With DFT-r2SCAN, we obtain for copper interstitial in amorphous LaAlO₃ (Fermi level at mid-gap) (remark: not checked against measurements; a learned potential made the glass) an equilibrium charge state of 1 e.